{"compound": "a-Al2O3 with a surface OH coverage of 7.2 per nm²", "system": "MoOCl4 adsorbed on a full inhibitor layer of ethanol (bound by EtOH + OH* → C2H5O* + H2O; 5.4 per nm²), less one molecule per cell,, 1.11 nm² of surface per supercell", "method": "transition-state theory on HSE06-D3(BJ)//r²SCAN+rVV10", "remark": "not checked against measurements; one patch of a glass that a learned potential made; the slab has a lower form; with estimated vibrations", "Arrhenius activation energy of molecular desorption (400 °C) [eV]": 0.74, "log10 of the rate constant of molecular desorption in s⁻¹ (250 °C)": 10.3, "log10 of the rate constant of molecular desorption in s⁻¹ (400 °C)": 11.9, "log10 of the rate constant of molecular desorption in s⁻¹ (550 °C)": 12.9}
{"compound": "clean (111) facet of Pt", "system": "MoCl5 adsorbed on a full inhibitor layer of acetylacetone (enol) (bound by Hacac → C5H7O2* + ½ H2; 2.4 per nm²), 1.67 nm² of surface per supercell", "method": "transition-state theory on optB88-vdW//r²SCAN+rVV10", "remark": "not checked against measurements; with estimated vibrations", "Arrhenius activation energy of molecular desorption (400 °C) [eV]": 0.82, "log10 of the rate constant of molecular desorption in s⁻¹ (250 °C)": 10.2, "log10 of the rate constant of molecular desorption in s⁻¹ (400 °C)": 12.0, "log10 of the rate constant of molecular desorption in s⁻¹ (550 °C)": 13.1}
{"compound": "pristine TiN(100)", "system": "bis(ethylcyclopentadienyl)ruthenium adsorbed on a full inhibitor layer of 1,3-dimethylimidazol-2-ylidene (bound by IMe → C5H7N2* + ½ H2; 3.4 per nm²), 1.78 nm² of surface per supercell", "method": "transition-state theory on rev-vdW-DF2//r²SCAN+rVV10", "remark": "not checked against measurements; its electronic state is in doubt; with estimated vibrations", "Arrhenius activation energy of molecular desorption (250 °C) [eV]": 0.56, "log10 of the rate constant of molecular desorption in s⁻¹ (150 °C)": 11.5, "log10 of the rate constant of molecular desorption in s⁻¹ (250 °C)": 12.8}
{"compound": "a-TiO2 with a surface OH coverage of 4.1 per nm²", "system": "butanethiol adsorbed, 1.46 nm² of surface per supercell", "method": "transition-state theory on r²SCAN+rVV10", "remark": "not checked against measurements; one patch of a glass that a learned potential made", "Arrhenius activation energy of molecular desorption (250 °C) [eV]": 1.00, "log10 of the prefactor of molecular desorption in s⁻¹ (250 °C)": 17.6, "log10 of the rate constant of molecular desorption in s⁻¹ (150 °C)": 5.7, "log10 of the rate constant of molecular desorption in s⁻¹ (250 °C)": 8.0, "log10 of the rate constant of molecular desorption in s⁻¹ (350 °C)": 9.5, "log10 of the rate constant of molecular desorption in s⁻¹ (450 °C)": 10.6}
{"compound": "(-111) facet of monoclinic HfO2 bearing 2.3 terminal and 6.9 bridging chlorine atoms per square nanometer", "system": "bis(ethylcyclopentadienyl)ruthenium adsorbed, 1.31 nm² of surface per supercell", "method": "transition-state theory on r²SCAN+rVV10", "remark": "not checked against measurements; includes the strain of a crowded layer", "Arrhenius activation energy of molecular desorption (250 °C) [eV]": 0.61, "log10 of the prefactor of molecular desorption in s⁻¹ (250 °C)": 17.4, "log10 of the rate constant of molecular desorption in s⁻¹ (150 °C)": 10.2, "log10 of the rate constant of molecular desorption in s⁻¹ (250 °C)": 11.6, "log10 of the rate constant of molecular desorption in s⁻¹ (350 °C)": 12.5, "log10 of the rate constant of molecular desorption in s⁻¹ (450 °C)": 13.1}
{"compound": "bare Mo(110)", "system": "RuO4 adsorbed, 1.12 nm² cell", "method": "transition-state theory on optB88-vdW//r²SCAN+rVV10", "remark": "not checked against measurements", "Arrhenius activation energy of molecular desorption (250 °C) [eV]": 8.12, "log10 of the rate constant of molecular desorption in s⁻¹ (150 °C)": -79.2, "log10 of the rate constant of molecular desorption in s⁻¹ (250 °C)": -60.7, "log10 of the rate constant of molecular desorption in s⁻¹ (350 °C)": -48.2, "log10 of the rate constant of molecular desorption in s⁻¹ (450 °C)": -39.1}
{"compound": "NH2/NH-terminated amorphous Si3N4 (4.3 NH2/nm², 4.3 NH/nm²)", "system": "Si2H6 adsorbed, 1.16 nm² of surface per supercell", "method": "transition-state theory on HSE06-D3(BJ)//r²SCAN+rVV10", "remark": "not checked against measurements; one patch of a glass that a learned potential made; the slab has a lower form", "Arrhenius activation energy of molecular desorption (250 °C) [eV]": 0.54, "log10 of the rate constant of molecular desorption in s⁻¹ (150 °C)": 9.4, "log10 of the rate constant of molecular desorption in s⁻¹ (250 °C)": 10.7, "log10 of the rate constant of molecular desorption in s⁻¹ (350 °C)": 11.5, "log10 of the rate constant of molecular desorption in s⁻¹ (450 °C)": 12.1}
{"compound": "clean (110) facet of W", "system": "bis(cyclopentadienyl)dihydridomolybdenum adsorbed on a full inhibitor layer of aniline (bound by aniline → C6H6N* + ½ H2; 2.0 per nm²), 1.48 nm² of surface per supercell", "method": "transition-state theory on rev-vdW-DF2//r²SCAN+rVV10", "remark": "not checked against measurements; with estimated vibrations", "Arrhenius activation energy of molecular desorption (250 °C) [eV]": 1.22, "log10 of the rate constant of molecular desorption in s⁻¹ (150 °C)": 3.3, "log10 of the rate constant of molecular desorption in s⁻¹ (250 °C)": 6.1, "log10 of the rate constant of molecular desorption in s⁻¹ (350 °C)": 8.0}
{"compound": "clean TiSi2(001) with the C54 structure", "system": "bis(2,4-dimethylpentadienyl)ruthenium adsorbed, 1.57 nm² of surface per supercell", "method": "transition-state theory on rev-vdW-DF2//r²SCAN+rVV10", "remark": "not checked against measurements; crowded by its periodic images; includes a rearrangement of the surface; the adsorbed molecule has a nearly broken bond; the slab has a lower form", "Arrhenius activation energy of molecular desorption (250 °C) [eV]": 3.52, "log10 of the rate constant of molecular desorption in s⁻¹ (150 °C)": -23.5, "log10 of the rate constant of molecular desorption in s⁻¹ (250 °C)": -15.4, "log10 of the rate constant of molecular desorption in s⁻¹ (350 °C)": -10.0, "log10 of the rate constant of molecular desorption in s⁻¹ (450 °C)": -6.1}
{"compound": "a-SiO2 with a surface OH coverage of 4.1 per nm²", "system": "(diethylamino)trimethylsilane adsorbed, 1.45 nm² of surface per supercell", "method": "transition-state theory on optB88-vdW//r²SCAN+rVV10", "remark": "not checked against measurements; one patch of a glass that a learned potential made; the slab has a lower form", "Arrhenius activation energy of molecular desorption (250 °C) [eV]": 1.16, "log10 of the rate constant of molecular desorption in s⁻¹ (150 °C)": 4.9, "log10 of the rate constant of molecular desorption in s⁻¹ (250 °C)": 7.6, "log10 of the rate constant of molecular desorption in s⁻¹ (350 °C)": 9.4, "log10 of the rate constant of molecular desorption in s⁻¹ (450 °C)": 10.7}
{"compound": "clean (0001) facet of Ru", "system": "(2,4-dimethylpentadienyl)(ethylcyclopentadienyl)ruthenium adsorbed on a full inhibitor layer of aniline (bound by aniline → C6H6N* + ½ H2; 1.9 per nm²), less one molecule per cell,, 1.57 nm² of surface per supercell", "method": "transition-state theory on optB88-vdW//r²SCAN+rVV10", "remark": "not checked against measurements; with estimated vibrations", "Arrhenius activation energy of molecular desorption (250 °C) [eV]": 1.26, "log10 of the rate constant of molecular desorption in s⁻¹ (150 °C)": 3.0, "log10 of the rate constant of molecular desorption in s⁻¹ (250 °C)": 5.9, "log10 of the rate constant of molecular desorption in s⁻¹ (350 °C)": 7.8}
{"compound": "clean (111) facet of Cu", "system": "tetrakis(dimethylamido)hafnium adsorbed on a full inhibitor layer of 1-hexyne (bound by BuCCH → C6H9* + ½ H2; 6.1 per nm²), less one molecule per cell,, 1.48 nm² of surface per supercell", "method": "transition-state theory on r²SCAN+rVV10", "remark": "not checked against measurements; the reference layer relaxed to a lower form; with estimated vibrations", "Arrhenius activation energy of molecular desorption (250 °C) [eV]": 0.69, "log10 of the prefactor of molecular desorption in s⁻¹ (250 °C)": 19.1, "log10 of the rate constant of molecular desorption in s⁻¹ (150 °C)": 10.8, "log10 of the rate constant of molecular desorption in s⁻¹ (250 °C)": 12.4}